Relaxed structures from a DFT study of Si at the Σ13 (510)[001] symmetric tilt grain boundary in bcc W

They can include metastable forms and reference structures, such as a clean host or a free molecule. Learned potentials proposed many of the starting structures, and made any amorphous part.

A bicrystal and its third vector (SiW126), relaxed in r2SCAN:
127
Lattice="4.7535 8.0794 0 -4.7535 8.0794 -0.0003 0.0009 -0.0005 26.7621" pbc="T T T"
W -0.793 2.784 0
W -0.792 5.999 0
W 2.378 5.999 0
W -2.375 10.863 0
W 0.793 10.861 0
W 0.793 14.078 0
W -2.376 7.829 1.286
W 0.793 7.828 1.286
W 3.962 7.829 1.286
W -2.377 4.608 1.628
W 0.793 4.608 1.627
W -0.791 12.687 1.628
W 0.793 1.62 2.251
W -0.792 9.7 2.252
W 2.377 9.699 2.252
W -0.792 6.506 3.002
W 2.378 6.506 3.003
W 0.793 14.585 3.002
W -0.792 3.417 3.51
W -2.376 11.497 3.51
W 0.793 11.496 3.51
W -2.376 8.413 4.216
W 0.793 8.413 4.216
W 3.962 8.413 4.217
W -2.377 5.272 4.795
W 0.793 5.273 4.791
W -0.791 13.352 4.795
W 0.793 2.184 5.396
W -0.792 10.263 5.399
W 2.378 10.263 5.399
W -3.961 7.145 6.047
W -0.793 7.144 6.044
W 2.378 7.144 6.044
W -0.793 4.038 6.662
W -2.376 12.118 6.661
W 0.793 12.117 6.661
W -2.378 9.013 7.28
W 0.793 9.014 7.278
W 3.963 9.013 7.281
W -2.378 5.891 7.92
W 0.793 5.892 7.907
W -0.79 13.97 7.92
W 0.793 2.809 8.522
W -0.792 10.883 8.527
W 2.377 10.883 8.527
W -3.961 7.744 9.114
W -0.798 7.748 9.098
W 2.384 7.748 9.098
W -0.801 4.652 9.814
W 2.387 4.652 9.814
W 0.793 12.725 9.824
W -0.776 1.588 10.333
W -2.392 9.668 10.332
W 0.793 9.654 10.329
W 0.792 6.463 10.965
W -2.387 6.459 11.06
W -0.781 14.539 11.061
W 0.793 3.479 11.72
W -0.786 11.539 11.723
W 2.372 11.542 11.726
W -0.847 8.372 12.022
W 2.432 8.376 12.022
W -3.961 8.328 12.084
W -0.776 2.08 13.381
W -0.871 5.24 13.417
W 2.457 5.24 13.366
Si 0.793 7.112 13.38
W 0.793 10.137 13.381
W -2.391 10.159 13.381
W 0.794 13.386 13.377
W -3.96 8.328 14.677
W -0.845 8.376 14.739
W 2.433 8.373 14.739
W 0.794 3.477 15.043
W -0.785 11.541 15.037
W 2.372 11.538 15.04
W -2.386 6.459 15.7
W -0.779 14.538 15.701
W 0.795 6.463 15.796
W -0.775 1.587 16.43
W -2.391 9.666 16.429
W 0.794 9.653 16.433
W -0.8 4.652 16.948
W 2.388 4.652 16.948
W 0.794 12.724 16.938
W -3.959 7.743 17.647
W -0.797 7.748 17.664
W 2.385 7.747 17.664
W 0.794 2.808 18.24
W -0.791 10.882 18.235
W 2.379 10.882 18.234
W -2.376 5.89 18.841
W -0.789 13.97 18.842
W 0.794 5.891 18.854
W -2.376 9.012 19.481
W 0.794 9.013 19.484
W 3.965 9.012 19.481
W -0.791 4.037 20.1
W -2.374 12.117 20.1
W 0.794 12.116 20.101
W -3.959 7.144 20.715
W -0.791 7.143 20.718
W 2.38 7.143 20.718
W 0.794 2.183 21.366
W -0.791 10.262 21.363
W 2.379 10.262 21.363
W -2.375 5.272 21.967
W 0.794 5.272 21.971
W -0.79 13.351 21.967
W -2.375 8.412 22.545
W 0.794 8.412 22.546
W 3.964 8.412 22.545
W -0.79 3.416 23.252
W -2.375 11.496 23.251
W 0.794 11.496 23.252
W -0.79 6.505 23.76
W 2.379 6.505 23.76
W 0.794 14.584 23.76
W 0.794 1.619 24.51
W -0.79 9.699 24.509
W 2.379 9.699 24.509
W -2.375 4.607 25.134
W 0.795 4.607 25.135
W -0.79 12.686 25.134
W -2.374 7.828 25.476
W 0.795 7.827 25.476
W 3.963 7.828 25.476
